Computed values

monoclinic AuNaSe2 (space group #14), (010) facet, 16.7-Å-thick slab; vdW-DF-cx (remark: doubtful: the gap is so narrow that the bands may be crossed or inverted); calculated minimum vertical band gap 0.155 eV
tetragonal scheelite VBiO4, (101) facet, 14.0-Å-thick slab; HISS; calculated minimum vertical band gap 4.137 eV
In2ZrCl6 (space group C2/m), (001) surface, 11.5 Å film; SOGGA; calculated minimum vertical band gap 2.723 eV
RbMgBi (space group P4/nmm), (100) surface, 12.4 Å film; revTPSS; calculated minimum vertical band gap 0.530 eV